Calculations on Hg2AuInS4 [I-42m] with hybrid DFT (HSE06) yield a computed least direct gap of 0.25 eV, a computed band gap with spin-orbit coupling of 0.16 eV and a computed least direct gap with spin-orbit coupling of 0.16 eV.
Calculations on Y2In3PuTe6 [C2/m] with r2SCAN+rVV10 yield a computed least direct gap of 0.33 eV and a computed band gap with spin-orbit coupling of 0.22 eV.
Calculations on KPaPd2Sb2 [P-3m1] with r2SCAN+rVV10 yield a computed least direct gap of 0.12 eV and a computed band gap with spin-orbit coupling of 0.21 eV.
Calculations on K5SnAs3 [P21/c] with hybrid DFT (HSE06) yield a computed least direct gap of 1.30 eV, a computed band gap with spin-orbit coupling of 1.26 eV and a computed least direct gap with spin-orbit coupling of 1.26 eV.
With hybrid DFT (HSE06), we obtain for Cs3FeO3 [P21/c] a computed least direct gap of 3.55 eV.
With hybrid DFT (HSE06), we obtain for Cs2Pb2NpS6 [C2/m] a computed least direct gap of 1.46 eV.
With hybrid DFT (HSE06), we obtain for SrAg2F4 [C2/m] a computed least direct gap of 3.43 eV and a computed band gap with spin-orbit coupling of 3.05 eV.
With hybrid DFT (HSE06), we obtain for Na2HfTeO6 [R-3] a computed least direct gap of 4.98 eV, a computed band gap with spin-orbit coupling of 4.86 eV and a computed least direct gap with spin-orbit coupling of 4.98 eV.